Simulation summary

| crystal | functional | remark | result |
|---|---|---|---|
| orthorhombic AlInN₂ (110) [wurtzite (10-10)]/monoclinic Ag₂ZnSiO₄ (010) stack | r2SCAN+rVV10 | - | ideal work of separation (W_sep) 2.51 J/m^2; minimum atom–atom distance between film and substrate 1.80 angstrom; interfacial dipole energy -0.38 eV |
| bilayer InGaS₃ | r2SCAN+rVV10 | this method failed a lab check: work of separation | work of adhesion (W_ad) 0.261 J/m^2 |